r²SCAN run on Sc6Te5S (space group C2/m) finished: theoretical density = 5.34 g cm⁻³, formation energy with respect to competing phases = 25 meV atom⁻¹, cohesive energy of the solid = 4.66 eV/atom
r²SCAN run on VNi6Al (space group P63/mmc, no. 194) finished: theoretical density = 8.23 g cm⁻³, formation energy with respect to competing phases = 12 meV atom⁻¹, cohesive energy of the solid = 4.86 eV/atom, total density of states (TDOS) at EF = 0.23 per eV per atom
r²SCAN run on RaCoO3 (space group C2/m, no. 12) finished: theoretical density = 8.31 g cm⁻³, formation energy with respect to competing phases = 81 meV atom⁻¹, cohesive energy of the solid = 4.85 eV/atom
r2SCAN+rVV10 run on ordered GaSe0.75S0.25 (space group Cm, no. 8) finished: theoretical density = 4.78 g cm⁻³, formation energy with respect to competing phases = 4 meV atom⁻¹, cohesive energy of the solid = 3.61 eV/atom